| compound | method | remark | result |
|---|---|---|---|
| P4/mmm TiAlN2(001) [rock salt (100)] on F-43m InAs(110) | r2SCAN+rVV10 with HSE06 band edges | this method failed a lab check: a barrier's change between two metals on one substrate | n-type barrier height -0.41 eV; p-type barrier height 0.70 eV |
| Zr(0001) on O-ended PdCoO2(0001) (delafossite structure) | r2SCAN+rVV10 | - | interlayer distance at the interface 1.51 Å |
| P21/m zirconium triselenide (001)/Ibam Ba2ZnBi2 (011) heterojunction | r2SCAN+rVV10 with HSE06 band edges | - | hole barrier from the film into the substrate -1.34 eV; electron barrier from the substrate into the film -0.43 eV |
| film of I-42d copper aluminum disulfide (110) on P2/c scandium tantalate (110) | r2SCAN+rVV10 | - | interfacial work of separation 1.27 J/m2; shortest nearest-neighbour distance across the interface 1.79 Å; potential step due to the interface dipole 1.05 eV |
| interface between dicopper antimonide and silicon (110) | DFT (r2SCAN) | - | interface energy E_int 0.72 J/m2 |
| gold (001) deposited on yttrium oxide (110) | r2SCAN+rVV10 | - | interlayer distance at the interface 2.33 Å |
| interface between Pt2Te3 and 4H-SiC (000-1) | r2SCAN with HSE06 band edges | this method failed its lab check | n-type barrier height 1.58 eV; p-type barrier height 1.56 eV |
| film of R-3c lanthanum aluminate (11-20) (distorted by relaxation) on Fm-3m titanium nitride (100) | r2SCAN+rVV10 | this method missed its lab check | static εzz of the film (z along the normal) 25.6 |